Simulation summary

We ran DFT-LDA on HfZrSn (space group P4/nmm) and found that its DOS within ~0.2 eV of EF is 0.757 states/eV per atom.

We ran WC on the (100) surface of Pt4Cu5Al (space group P-1) (film 8.4 angstroms in thickness) and found that its DOS within ~0.2 eV of EF is 0.403 states/eV per atom.

When the (11-20) surface of SrCuBi (space group P-6m2) (18.2 Å film) is calculated with DFT-LDA, the DOS within ~0.2 eV of EF is 0.228 states/eV per atom.

When the (101) surface of Zr4CoGa (space group P4/mcc) (film 4.1 angstroms in thickness) is calculated with vdW-DF-C09, the DOS within ~0.2 eV of EF is 1.224 states/eV per atom.

We ran DFT (PBEsol) on the (100) surface of MoSi2-type Au2Al (space group I4/mmm) (10.0 Å film) and found that its DOS within ~0.2 eV of EF is 0.328 states/eV per atom.

When a (110) thin film of iron disilicide (FeSi2) (roughly 8 Å in thickness, outermost Fe sites occupied by Mn) is calculated with DFT (PBEsol) (remark: doubtful), the DOS within ~0.2 eV of EF is 0.732 states/eV per atom, the degree of spin polarisation around EF is 3.26 % and the maximum site-projected spin moment is 2.395 μ_B.

When the (001) surface of AgCuSb (space group I4/mmm) (film 12.6 angstroms in thickness) is calculated with r2SCAN meta-GGA, the DOS within ~0.2 eV of EF is 0.375 states/eV per atom.

When a (100) thin film of BaRuZnP (≈8-Å-thick layer with the outermost Ru substituted by Os, indices in the ordered crystal's lattice basis) is calculated with r2SCAN meta-GGA, the DOS within ~0.2 eV of EF is 0.501 states/eV per atom.

We ran r2SCAN meta-GGA on the (010) surface of Co4Pt3Ni (space group Immm) (film 9.3 angstroms in thickness) and found that its DOS within ~0.2 eV of EF is 0.858 states/eV per atom, its degree of spin polarisation around EF is -70.02 % and its maximum site-projected spin moment is 2.181 μ_B.

When the (11-20) surface of AlB2-type molybdenum diboride (film 7.5 angstroms in thickness) is calculated with r2SCAN+rVV10, the DOS within ~0.2 eV of EF is 0.640 states/eV per atom.

We ran HSE06 hybrid DFT on the (001) surface of Rh8Sn (space group I4/mmm) (film 3.8 angstroms in thickness) (remark: doubtful: the k-mesh, or the interpolation on it, may be too coarse) and found that its DOS within ~0.2 eV of EF is 0.986 states/eV per atom.

We ran DFT (PBEsol) on ScNbGe (space group P4/nmm) and found that its DOS within ~0.2 eV of EF is 1.035 states/eV per atom.

We ran HSE06 hybrid DFT on the (100) surface of Ti4NbGa3 (space group I4/mmm) (film 6.5 angstroms in thickness) and found that its DOS within ~0.2 eV of EF is 0.675 states/eV per atom.

We ran r2SCAN meta-GGA on Ca2LaAg2Ge2 (space group R-3m) and found that its DOS within ~0.2 eV of EF is 0.305 states/eV per atom.

We ran r2SCAN meta-GGA on the (110) surface of ScHf4Zn5 (space group P4/mmm) (film 6.9 angstroms in thickness) and found that its DOS within ~0.2 eV of EF is 0.920 states/eV per atom.

When V3Ru (space group Fm-3m) is calculated with r2SCAN meta-GGA, the DOS within ~0.2 eV of EF is 0.553 states/eV per atom and the average band velocity magnitude at EF is 4.916 10⁵ m/s.